MS1 gives ordered ZrTiSi0.5Ge0.5 (Imma) (remark: doubtful: it includes the strain energy of another functional's geometry) a formation energy referenced to the P4/nmm phases of ZrTiSi and ZrTiGe of 0.419 meV atom⁻¹.